Formula & Space group & Method & First-neighbor distance r(Ni–Ga) [angstrom] & First-neighbor distance r(Ca–Ni) [angstrom] & First-neighbor distance r(Ca–Ga) [angstrom] \\
\hline
Ca₃Ga₂Ni & Pnma & r2SCAN & 2.41 & 2.93 & 2.99 \\